Computed values

crystal & symmetry & case & method & remark & defect formation energy [eV] \\
\hline
Hf4CuGaC2 & P-6m2 & neutral Ga-on-Hf antisite (site 2 of 2), 32-atom cell, from the pure elements & PET-MAD-S 1.6 (machine-learned potential) & - & 2.1 \\
MgCdZn2Se4 & P3m1, No. 156 & neutral point defect Cd_Mg, 32-atom supercell, referenced to the pure elements & LDA & doubtful: it includes the strain energy of another functional's geometry & 1.2 \\
BaH4O3 & Pmc21, No. 26 & neutral point defect V_H (site 3 of 3), 32-atom supercell, referenced to the pure elements & SevenNet-l3i5 (machine-learned potential) & - & 2.9 \\
Ca2CrTaO6 & C2/m, No. 12 & neutral point defect V_Cr, 40-atom supercell, referenced to the pure elements & WC & not the ground state; doubtful: it includes the strain energy of another functional's geometry & 6.6 \\
Ti2VCN2 & I4mm, No. 107 & neutral point defect v_C, 30-atom supercell, referenced to the pure elements & vdW-DF-cx & doubtful: it includes the strain energy of another functional's geometry & 1.2 \\
stannite-type Cu2MnGeSe4 & - & neutral point defect Se_Ge, 32-atom supercell, referenced to the pure elements & optPBE-vdW & doubtful: it includes the strain energy of another functional's geometry & 1.9 \\
In2Sn3S7 & P21/m, No. 11 & neutral point defect V_S (site 2 of 7), 48-atom supercell, referenced to the pure elements & LDA & doubtful: it includes the strain energy of another functional's geometry & 1.7 \\
BaRuIrGe2 & I-4m2, No. 119 & neutral point defect V_Ru, 25-atom supercell, referenced to the pure elements & HSE06 & doubtful: it includes the strain energy of another functional's geometry & 1.3 \\
Sr5Ge2Sb & Fmmm, No. 69 & neutral point defect Ge_Sb, 32-atom supercell, referenced to the pure elements & r2SCAN & - & 1.5 \\
Zr4InTe8 & R-3m, No. 166 & neutral point defect C_i, 26-atom supercell, referenced to the pure elements & PBEsol & - & 1.8 \\
UCu4Al8 & I4/mmm & neutral U-on-Cu antisite, 26-atom cell, from the pure elements & PBEsol & - & 2.8 \\
Mg2AuAg & P4/mmm, No. 123 & neutral point defect Au_Ag, 32-atom supercell, referenced to the pure elements & HSE06 & doubtful: it includes the strain energy of another functional's geometry & -0.7 \\
Sr2Cu3Al6 & P31m, No. 157 & neutral point defect N_i, 33-atom supercell, referenced to the pure elements & r2SCAN+rVV10 & - & -1.4 \\
NbMo5Ir2 & P-4m2 & neutral Nb vacancy, 32-atom cell, from the pure elements & HSE06 & doubtful: it includes the strain energy of another functional's geometry & 3.3 \\
Sn3TeSe3 & P21/m, No. 11 & neutral point defect V_Se (4-fold site), 28-atom supercell, referenced to the pure elements & PET-OMAD-S (machine-learned potential) & - & 1.0 \\
ScFeAl2 & P4/mmm & neutral Fe vacancy, 32-atom cell, from the pure elements & PBEsol & - & 0.9 \\
PdAu14In & Amm2, No. 38 & neutral point defect V_Au (site 2 of 7), 32-atom supercell, referenced to the pure elements & optPBE-vdW & doubtful: it includes the strain energy of another functional's geometry & 0.3 \\
HfTiInAl & P4mm, No. 99 & neutral point defect V_Al, 32-atom supercell, referenced to the pure elements & PET-OMAD-S (machine-learned potential) & - & 2.8 \\
Pd3Au3Ag & P63/m & neutral Au-on-Pd antisite, 28-atom cell, from the pure elements & PET-OMat-S (machine-learned potential) & - & -0.1 \\
W2SnS4Se2 & - & neutral point defect Sn_Se (8-fold site) in a sheet, 27-atom supercell, referenced to the pure elements & PBEsol & - & 1.9 \\
InGa3Al4As8 & C2 & neutral Al vacancy (site 1 of 3), 32-atom cell, from the pure elements & vdW-DF-C09 & doubtful: it includes the strain energy of another functional's geometry & 3.5 \\
PtPd6Cu & Fm-3m, No. 225 & neutral point defect V_Cu, 32-atom supercell, referenced to the pure elements & LDA & doubtful: it includes the strain energy of another functional's geometry & 1.6 \\
KLi6IrO6 & R-3m & neutral Ir-on-Li antisite, 28-atom cell, from the pure elements & OFR2 & doubtful: it includes the strain energy of another functional's geometry & 4.8 \\
InGa3S4 & R3m, No. 160 & neutral point defect V_S (site 2 of 4), 32-atom supercell, referenced to the pure elements & PET-MAD-S 1.6+D3(BJ) (machine-learned potential) & - & 2.3 \\